Computed values

Formula & System & Method & Remark & net Ru loading per cycle at T = 100 °C [atoms/nm²] \\
\hline
ABC-type thermal Ru ALD on Ru(10$\bar{1}$1) (A = Ru(C$_{6}$H$_{6}$)(chd), B = O$_{3}$, C = H$_{2}$) & doses: 10 Pa for 2 s then 100 Pa for 10 s then 100 Pa for 10 s, with 5 s purges, chd: 1,3-cyclohexadiene & a mean-field microkinetic model on r2SCAN+rVV10//rev-vdW-DF2 (worse than guessing on published processes) & this model missed its lab check; the model has no sink for the precursor's carbon, so any that stays limits growth; saturation is unsure, as dense layers rebuild the surface; unlimited, CVD-like growth from an endless supply of gas, with solid C favoured & 0.42 \\